the reaction Rh(cod)(Cp)* → Rh(cyclo[CCH2CH2CHCHCH2CH2CH])(Cp)* + H* on Rh(211) precovered with 7.9 O per nm² (1.78 nm² cell, cod: 1,5-cyclooctadiene) was studied in optB88-vdW//rev-vdW-DF2 (remark: the same calculation in rev-vdW-DF2 missed its lab check on clean surfaces' barriers; the barrier may be too high, as the path starts above the reactants' lowest state; the layer rearranges into a higher form than its reference, and a lower one may exist), where its energy of the transition state relative to the gas-phase reactant equals -0.16 eV and its energy of the transition state less that on the clean surface, both relative to the gas equals 2.49 eV.
Within rev-vdW-DF2, the reaction Mo(CH2CHCH2)Cp(CO)2* → Mo(cyclo[CCHCHCHCH])(CH2CHCH2)(CO)2* + H* on Mo(321) precovered with 6.6 CO per nm² (1.67 nm² cell) (remark: this method missed its lab check on clean surfaces' barriers; the barrier may be far too high, as the path may not begin at the reactant's lowest pose; the barrier may be too low, as DFT didn't follow the whole path; any barrier to entering the layer is left out) is found to have an energy of the transition state relative to the gas-phase reactant of -2.15 eV.
the bond-breaking step HCOOH* → COOH* + hydrogen adatom on ruthenium (10-15) with a preadsorbed CO density of 8.9 nm⁻² (in-plane cell area 1.35 nm²) was studied in optB88-vdW//rev-vdW-DF2 (remark: the same calculation in rev-vdW-DF2 missed its lab check on clean surfaces' barriers; the barrier may be too high, as the path starts above the reactants' lowest state; the layer rearranges into a higher form than its reference, and a lower one may exist; the search may have missed a lower arrangement of the layer; any barrier to entering the layer is left out), where its energy of the transition state relative to the gas-phase reactant equals -0.26 eV.
the splitting of surface-bound Al(CH$_3$)$_2$Cl into adsorbed Al(CH$_3$)$_2$ and one chlorine adatom on the aluminum-terminated (100) face of RuAl precovered with 16.7 oxygen atoms per square nanometer (in-plane cell area 1.07 nm²) was studied in optB88-vdW//rev-vdW-DF2 (remark: the same calculation in rev-vdW-DF2 missed its lab check on clean surfaces' barriers; the layer has a lower arrangement that the search missed; the surface itself rearranges; counts from the reactant's rearranged layer; any barrier to entering the layer is left out), where its energy of the transition state relative to the gas-phase reactant equals -2.58 eV.
Within optB88-vdW//rev-vdW-DF2, CH$_3$CH(CH$_3$)OH* → CH$_3$CH(CH$_2$)OH* + H* on Ir(111) at an hfac precoverage of 1.9 nm⁻² (1.61 nm² cell, hfac: hexafluoroacetylacetonate) (remark: the same calculation in rev-vdW-DF2 missed its lab check on clean surfaces' barriers; any barrier to entering the layer is left out) is found to have an energy of the transition state relative to the gas-phase reactant of -0.39 eV.
the step RuCl4* → RuCl3* + Cl* on H-precovered CsCl-type RuSi(110) (Ru/Si termination, 12.3 H nm⁻²) (0.97 nm² surface supercell) was studied in rev-vdW-DF2 (remark: this method missed its lab check on clean surfaces' barriers; the saddle has no imaginary mode on a rigid slab; the layer rearranges into a higher form than its reference, and a lower one may exist), where its energy of the transition state relative to the gas-phase reactant equals -1.91 eV and its energy of the transition state less that on the clean surface, both relative to the gas equals 2.07 eV.
SiI$_3$OC(CH$_3$)(CHC(CH$_3$)(O))* → acac* + SiI$_3$* on Co/Si-terminated CoSi$_2$(110) (acac: acetylacetonate) was studied in optB88-vdW//rev-vdW-DF2 (remark: the same calculation in rev-vdW-DF2 missed its lab check; a lower path, on which other bonds change too, may exist), where its energy of the transition state relative to the gas-phase reactant equals -1.68 eV.
Within rev-vdW-DF2, the reaction Ni(CH2CHCH2)(Cp)* → Ni(Cp)* + CH2CHCH2* on Ni/Si-terminated NiSi(111) precovered with 2.6 H per nm² (in-plane cell area 1.16 nm²) (remark: this method missed its lab check on clean surfaces' barriers; the barrier may be too high, as the path starts above the reactants' lowest state; the layer rearranges into a higher form than its reference, and a lower one may exist) is found to have an energy of the transition state relative to the gas-phase reactant of -0.35 eV and an energy of the transition state less that on the clean surface, both relative to the gas of 1.09 eV.
Within RPBE//rev-vdW-DF2, the reaction Ni(acac)2* → Ni(acac)* + acac* on Al/Ni-terminated NiAl(110) precovered with 4.9 C2H5 per nm² (1.64 nm² cell, acac: acetylacetonate) (remark: the layer rearranges into a higher form than its reference, and a lower one may exist; getting through the layer probably has a higher barrier; DFT didn't follow the whole path) is found to have an energy of the transition state relative to the gas-phase reactant of 2.91 eV.
Within optB88-vdW//rev-vdW-DF2, the dissociation of SiH$_3$CH$_3$* into SiH$_2$CH$_3$* and H* on the Si-terminated C54 TiSi$_2$(111) surface precovered with 10.3 Cl atoms/nm² (in-plane cell area 1.36 nm²) (remark: the same calculation in rev-vdW-DF2 missed its lab check on clean surfaces' barriers; the layer has a lower arrangement that the search missed; the barrier may be too high, as the path starts above the reactants' lowest state; the surface itself rearranges; counts from the reactant's rearranged layer; the top may be too high, as its layer is in a higher form than the reactant's; may include a further rebuilding of the surface) is found to have an energy of the transition state relative to the gas-phase reactant of 1.31 eV.
Within r2SCAN+rVV10//rev-vdW-DF2, the reaction AlH3(N(CH3)3)* → AlH3* + N(CH3)3* on Al-terminated Al3Ti(110) precovered with 6.4 I per nm² (in-plane cell area 1.4 nm²) (remark: the same calculation in rev-vdW-DF2 missed its lab check on clean surfaces' barriers; the layer has a lower arrangement that the search missed; any barrier to entering the layer is left out; only an estimate, as no saddle converged) is found to have an energy of the transition state relative to the gas-phase reactant of -0.32 eV.
Within RPBE//rev-vdW-DF2, splitting of SiH$_3$OC(CH$_3$)(CHC(CH$_3$)(O))* on Pt(111) into co-product adsorbates acetylacetonate (acac*) and SiH$_3$* (acac: acetylacetonate) (remark: the path may rise further; it probably has a faster way to split; only an estimate, as no saddle converged; further bonds break past the saddle; the top lies below the separated reactants or products) is found to have an energy of the transition state relative to the gas-phase reactant of 0.64 eV.
Ni(CH$_2$CHCH$_2$)$_2$(a) → Ni(CH$_2$CHCH$_2$)(a) + CH$_2$CHCH$_2$(a) on Si-terminated NiSi$_2$(111) with 5.2 adsorbed CH$_2$CHCH$_2$ per nm² (in-plane cell area 1.15 nm²) was studied in RPBE//rev-vdW-DF2 (remark: the layer has a lower arrangement that the search missed; the layer rearranges into a higher form than its reference, and a lower one may exist; the search may have missed a lower arrangement of the layer; any barrier to entering the layer is left out), where its energy of the transition state relative to the gas-phase reactant equals 2.26 eV.
the SiH$_3$Cl* → SiH$_2$Cl* + H* elementary reaction on Si-terminated PtSi ((011) facet, axes b < a < c) with an F precoverage of 5.1 per nm² (in-plane cell area 1.58 nm²) was studied in r2SCAN+rVV10//rev-vdW-DF2 (remark: the same calculation in rev-vdW-DF2 missed its lab check on clean surfaces' barriers; any barrier to entering the layer is left out; the top lies below the separated reactants or products), where its energy of the transition state relative to the gas-phase reactant equals 0.03 eV.
Al(C$_2$H$_5$)$_3$* → Al(C$_2$H$_5$)$_2$* + C$_2$H$_5$* on hfac-precovered (2.2 nm⁻²) Al-terminated θ-CuAl$_2$(001) (1.83 nm² cell, hfac: hexafluoroacetylacetonate) was studied in rev-vdW-DF2 (remark: this method missed its lab check on clean surfaces' barriers; the barrier may be too high, as the path starts above the reactants' lowest state; the surface itself rearranges; counts from the reactant's rearranged layer; the top may be too high, as its layer is in a higher form than the reactant's; the search may have missed a lower arrangement of the layer; any barrier to entering the layer is left out; only an estimate, as no saddle converged), where its energy of the transition state relative to the gas-phase reactant equals -0.26 eV.
Within optB88-vdW//rev-vdW-DF2, Al(C$_2$H$_5$)$_3$* ⟶ Al(C$_2$H$_5$)$_2$* + C$_2$H$_5$* on Al/Rh-terminated RhAl(110) with a PF$_3$ areal density of 3.0 per nm² (in-plane cell area 1.01 nm²) (remark: the same calculation in rev-vdW-DF2 missed its lab check on clean surfaces' barriers; the layer rearranges into a higher form than its reference, and a lower one may exist) is found to have an energy of the transition state relative to the gas-phase reactant of -0.84 eV and an energy of the transition state less that on the clean surface, both relative to the gas of 0.59 eV.
Within r2SCAN+rVV10//rev-vdW-DF2, the reaction Co(acac)2* → Co(acac)* + acac* on Al/Co-terminated CoAl(110) (acac: acetylacetonate) (remark: the same calculation in rev-vdW-DF2 missed its lab check; the energy of spin polarization is rev-vdW-DF2's; may be bound too weakly, as this method favours another spin; the slab's lower magnetic state isn't used) is found to have an energy of the transition state relative to the gas-phase reactant of -1.71 eV.
Within RPBE//rev-vdW-DF2, the splitting of surface-bound SiH$_2$I$_2$ into adsorbed SiHI$_2$ and one hydrogen adatom on the silicon-terminated (10-12) face of TaSi$_2$ precovered with 15.7 fluorine atoms per square nanometer (in-plane cell area 1.53 nm²) (remark: the layer has a lower arrangement that the search missed; the surface itself rearranges; the layer rearranges into a lower form than its reference; the search may have missed a lower arrangement of the layer; may include a further rebuilding of the surface) is found to have an energy of the transition state relative to the gas-phase reactant of 1.84 eV.
the reaction SiH3CH3* → CH3* + SiH3* on Si-terminated tetragonal MoSi2(112) precovered with 6.5 CH3 per nm² (1.24 nm² cell) was studied in r2SCAN+rVV10//rev-vdW-DF2 (remark: the same calculation in rev-vdW-DF2 missed its lab check on clean surfaces' barriers; the layer has a lower arrangement that the search missed; the barrier may be far too high, as the path may not begin at the reactant's lowest pose; the surface itself rearranges; counts from the reactant's rearranged layer; the top may be too high, as its layer is in a higher form than the reactant's; may include a further rebuilding of the surface), where its energy of the transition state relative to the gas-phase reactant equals 2.77 eV and its energy of the transition state less that on the clean surface, both relative to the gas equals 1.83 eV.
Within rev-vdW-DF2, RhCl(CO)$_2$* → Rh(CO)$_2$* + Cl* on Si-terminated RhSi(011) (MnP type, b < a < c) with 7.6 I nm⁻² preadsorbed (in-plane cell area 1.58 nm²) (remark: this method missed its lab check on clean surfaces' barriers; any barrier to entering the layer is left out; the saddle is mainly another motion than the bond's breaking) is found to have an energy of the transition state relative to the gas-phase reactant of -0.23 eV.
Within optB88-vdW//rev-vdW-DF2, the reaction MoF6* → MoF5* + F* on Si-terminated Mo3Si(110) precovered with 14.8 F per nm² (1.35 nm² cell) (remark: the same calculation in rev-vdW-DF2 missed its lab check on clean surfaces' barriers; the layer has a lower arrangement that the search missed; the saddle has no imaginary mode on a rigid slab; the surface itself rearranges; the layer rearranges into a higher form than its reference, and a lower one may exist; may include a further rebuilding of the surface; any barrier to entering the layer is left out) is found to have an energy of the transition state relative to the gas-phase reactant of -0.34 eV.